First-principles data

formula & symmetry & case & theory & remark & result & expt. \\
\hline
CMgSnTe & - & (112̄0) slab, thickness t ≈ 8 Å (ordered-cell indices), S substitution at the outermost Te sites & GGA-PBE & - & ⟨dNN⟩ 2.270 Å; thickness between the outermost atoms 6.335 Å; first-neighbor distance from a substitutional site to the film's host atoms 2.446 Å & - \\
Ta5Si3 & Fmmm & neutral Ta vacancy (4-fold site), 32-atom cell, Si-rich & LDA & doubtful: it includes the strain energy of another functional's geometry & formation enthalpy 1.90 eV & - \\
Hf3S4Se2 & C2/m & sheet, 2 layers & PET-MAD-S 1.6+D3(BJ) (machine-learned potential) & - & energy of cleavage 0.35 J/m^2 & - \\
AlN₄Sc₂Y & Cm, No. 8 & (010) surface, film thickness 4.7 Å & GGA-PBEsol & - & theoretical bandgap energy 0.00 eV & - \\
PtSi₂Zr & Pmn2₁, No. 31 & (100) surface, film thickness 4.1 Å & r²SCAN & - & workfunction 4.46 eV & - \\
CSi₇ & Amm2, No. 38 & neutral Si antisite on the C site (Si_C), cell size N_atoms = 32 & GGA-PBE & - & electronic DOS in a window of about ±0.4 eV centered on the Fermi energy 0.074 states/eV per atom & - \\
Ga₂Nb₃ & P4/mbm, No. 127 & (100) surface, film thickness 6.9 Å & GGA-PBEsol & - & workfunction 4.26 eV & - \\
Lu2GeSiO7 & Cm & - & MACE-MPA-0 (machine-learned potential) & - & K0 148 GPa & - \\
cubic diamond (C) & - & (111) surface, film thickness: 18.6 Å, termination: H & PBE+D4 & doubtful & theoretical minimum direct band gap 4.951 eV & bulk C (diamond, Fd-3m): smallest direct gap 7.3 eV (Γ25'v to Γ15c) \\
AlAsPTl & P3m1, No. 156 & - & r²SCAN & doubtful: it includes the strain energy of another functional's geometry & ΔHf -0.24 eV atom⁻¹ & - \\
ordered MgCl₀.₅Br₁.₅ & P2/m, No. 10 & - & PBE+D3(BJ) & - & min. optical phonon freq. at Γ (imag. as negative) 50.53 1/cm; average high-frequency dielectric constant 3.276; n_avg (long-wavelength limit, mean over directions) 1.810 & - \\
1T-CrTe2 & P-3m1 & sheet, 4 layers & RPBE & - & workfunction 5.02 eV & - \\
Pd2Au3Ag & C2/m & (100) surface, 6.9 Å film & SevenNet-0 (machine-learned potential) & - & γ_surf 0.97 J/m^2 & - \\
InLuNiZn & F4̄3m, No. 216 & (110) surface, film thickness 9.1 Å & GGA-PBE & - & theoretical bandgap energy 0.00 eV & - \\
Hf₂N₃Zr₂ & R3m, No. 160 & at a (0001) biaxial strain of -0.8%, indices referred to the ordered structure's axes & GGA-PBE & - & unit cell dimension a 3.195 Å; cell length c 32.11 Å & - \\
ordered InCl₀.₅I₀.₅ & C2/m, No. 12 & - & GGA-PBE & doubtful: it includes the strain energy of another functional's geometry & ΔHf -0.69 eV atom⁻¹ & - \\